{"compound": "ZrO₂ in the tetragonal P42/nmc phase with 6.25% magnesium and 12.5% niobium substitution on the cation sublattice", "system": "zero external stress, random alloy modelled by one Zr₂₆Nb₄Mg₂O₆₄ SQS", "method": "r2SCAN+rVV10", "effective coordination number (ECN) of Nb": 5.4, "mean Nb bond length [angstrom]": 1.990, "effective coordination number (ECN) of Zr": 6.5, "mean Zr bond length [angstrom]": 2.144, "effective coordination number (ECN) of Mg": 5.0, "mean Mg bond length [angstrom]": 2.075}
{"compound": "polar orthorhombic (Pca21) HfO2 with Ba on 6.25% of the cation sites and Nb on 12.5% of the cation sites", "system": "stress-free, one quasi-random Hf26Nb4Ba2O64 cell", "method": "r2SCAN+rVV10", "effective coordination number (ECN) of Nb": 6.4, "mean Nb bond length [angstrom]": 2.040, "effective coordination number (ECN) of Hf": 6.6, "mean Hf bond length [angstrom]": 2.132, "effective coordination number (ECN) of Ba": 6.8, "mean Ba bond length [angstrom]": 2.506}